First-principles data

1. ordered Hf$_{0.5}$Zr$_{0.5}$O$_2$ in P$\bar{4}$m2, +1.5% equibiaxial strain in (001): HSE06@PBE calculated direct gap E$_g$,dir 6.102 eV